formula & space group & case & theory & remark & result \\
\hline
Mn3 O6 W1 & #148 & neutral Mn_W (site 1 of 2), 40 atoms per supercell & DFT-HSE06 & not the ground state & theoretical largest eigenvalue gap in the neighborhood of the Fermi level 0.736 eV; theoretical E_gap (HOMO-LUMO) 0.517 eV; net spin magnetic moment per cell 61 Bohr magnetons; maximum local spin moment 4.321 Bohr magnetons \\
C4 Ta2 Ti3(001) slab & #12 & d_slab = 6.5 Å & DFT-r2SCAN & - & surface energy σ 2.75 J/m2 \\